YZnGa5 (P4/mmm) / HISS / lowest optical phonon at the zone centre (negative if imaginary) 46.46 cm⁻¹
C40 CrSi2 (P6222), -3% biaxial strain in the (0001) plane / HSE06 hybrid DFT / lowest optical phonon at the zone centre (negative if imaginary) 226.6 cm⁻¹
tetragonal Nb<sub>4</sub>N<sub>5</sub> (I4/m) / DFT (PBEsol) / lowest optical phonon at the zone centre (negative if imaginary) 138.2 cm⁻¹
monoclinic PtS<sub>2</sub>Cl<sub>2</sub> (C2/m), +0.8% [010] uniaxial strain / vdW-DF3-opt2 / lowest optical phonon at the zone centre (negative if imaginary) 98.55 cm⁻¹